{"compound": "YPt2Si(211) surface", "space_group": "Pnma", "method": "r2SCAN meta-GGA", "work function [eV]": 4.14}
{"compound": "NiAs-type titanium monoantimonide(20-23) surface", "method": "r2SCAN meta-GGA", "work function [eV]": 4.24}
{"compound": "CaRu2Ge2", "space_group": "I4/mmm", "system": "(001) surface", "method": "r2SCAN meta-GGA", "work function [eV]": 2.51}
{"compound": "HfWTc2(211) surface", "space_group": "Fm-3m", "method": "r2SCAN meta-GGA", "work function [eV]": 3.86}
{"compound": "Hf6InN", "space_group": "R-3", "system": "(21-31) surface", "method": "r2SCAN meta-GGA", "work function [eV]": 4.31}
{"compound": "MnGa2(110) surface", "space_group": "P-1", "method": "r2SCAN meta-GGA", "work function [eV]": 4.44}
{"compound": "LiCu2P2", "space_group": "I4/mmm", "system": "(102) surface", "method": "r2SCAN meta-GGA", "work function [eV]": 4.45}
{"compound": "Sc3Sn(10-13) surface", "space_group": "P6_3/mmc", "method": "r2SCAN meta-GGA", "work function [eV]": 3.42}
{"compound": "FeCo(01-12) surface", "space_group": "R-3m", "method": "r2SCAN meta-GGA", "work function [eV]": 5.11}
{"compound": "Nb4FeP(101) surface", "space_group": "P4/mcc", "method": "r2SCAN meta-GGA", "work function [eV]": 4.01}
{"compound": "Ni4ZnAl3(111) surface", "space_group": "Pmmm", "system": "spin-restricted", "method": "r2SCAN meta-GGA", "work function [eV]": 4.69}
{"compound": "Mn2CoIn", "space_group": "Imm2", "system": "(010) surface", "method": "r2SCAN meta-GGA", "work function [eV]": 4.33}
{"compound": "BaInO3", "space_group": "Pm-3m", "system": "(100) surface", "method": "r2SCAN meta-GGA", "work function [eV]": 4.08}
{"compound": "Pd6Au5Ge(001) surface", "space_group": "Immm", "method": "r2SCAN meta-GGA", "work function [eV]": 5.08}
{"compound": "FeB-type LaCu(210) surface", "method": "r2SCAN meta-GGA", "work function [eV]": 3.01}
{"compound": "V3Mo2B6(111) surface", "space_group": "Cmmm", "method": "r2SCAN meta-GGA", "work function [eV]": 4.67}